DFT results

Formula & System & Functional & Remark & Surface density of atomic contacts between the film's zirconium and the electrode's zirconium [per nm²] & Shortest Zr(film)–Zr(electrode) distance [Å] & Average Zr(film)–Zr(electrode) contact distance [Å] & Number of contacts per unit area between film Hf and electrode Zr atoms [per nm²] & Shortest Hf(film)–Zr(electrode) distance [Å] & Mean interfacial bond length between film Hf and electrode Zr [Å] \\
\hline
ferroelectric o-phase (Pca21) Hf₀.₅Zr₀.₅O₂ (001) layer between two grounded N-terminated ZrN (111) contacts & 8 cation planes thick, ordered alloy, rock-salt ZrN strained to fit the film, abrupt single-domain model, polarization counted from cubic fluorite, at the interface that the polarization points away from & r2SCAN+rVV10 & not checked against measurements; the electrode is strained by up to 6.7%; an electrode reconstructed; the film reconstructed here & 11.4 & 3.29 & 3.68 & 11.4 & 3.59 & 3.84 \\